[HSE] regular silicon-silicon bond with extra hydrogen close to the interface between SiO2 and Si(001) (model 3), 1.6 Å from interface 1 on the Si side (remark: one site in one model; shallow levels aren't counted; the passivant doesn't stay bonded at the defect; the defect moves or rebonds away from this site): stable charge with the Fermi level at the VBM of Si = 1 e, stable charge with the Fermi level at the CBM of Si = -1 e
[r²SCAN] H interstitial near the Si(001) interface with Si4O5N2, 0.9 Å on the Si side of interface 2, coordinated by 1 N at charge +1 and by 1 Si at charge -1 (remark: one site in one model; shallow levels aren't counted; its depth differs with its charge): stable charge with the Fermi level at the VBM of Si = 1 e, stable charge with the Fermi level at the CBM of Si = -1 e
[HISS] H interstitial near the Si(001) interface with Si3N4, 0.3 Å on the Si side of interface 2, coordinated by 1 N at charge +1 and by 1 Si at charge -1 (remark: one site in one model; shallow levels aren't counted): stable charge with the Fermi level at the VBM of Si = 1 e, stable charge with the Fermi level at the CBM of Si = -1 e
[r²SCAN] •Si≡Si2O dangling-bond center close to the interface in HfO2/nitrided SiO2/Si(001), in the silicon, 0.4 Å away from interface 1 with SiO2, top (001) face (remark: one site in one model; shallow levels aren't counted): stable charge with the Fermi level at the VBM of Si = 1 e, stable charge with the Fermi level at the CBM of Si = 0.00 e
[TASK] O vacancy near the interface of Hf0.5Zr0.5O2/SiO2 on the Si(001) substrate, 4.7 Å into the amorphous Hf0.5Zr0.5O2 from interface 3, the second interface of SiO2 with Hf0.5Zr0.5O2, at a site bonded to 2 Hf + 1 Zr (remark: one site in one model; shallow levels aren't counted; includes a wider rearrangement of the stack; a lower structure may be missing): stable charge with the Fermi level at the VBM of Si = 2 e, stable charge with the Fermi level at the CBM of Si = 0.00 e
[HSE] Si dangling bond with three Si back-bonds in the near-interface region of Si(001) covered by HfO2, 0.7 Å deep in Si, interface 2, bottom Si(001)/HfO2 interface (remark: one site in one model; shallow levels aren't counted): stable charge with the Fermi level at the VBM of Si = 0.00 e, stable charge with the Fermi level at the CBM of Si = -1 e
[HISS] Si dangling bond (backed by two Si and one O) with P in place of the Si near the interface of Al2O3 on Si(001), in the silicon, 0.6 Å away from interface 1 with Al2O3, top (001) face (remark: one site in one model; shallow levels aren't counted; the defect moves or rebonds away from this site): stable charge with the Fermi level at the VBM of Si = 0.00 e, stable charge with the Fermi level at the CBM of Si = -2 e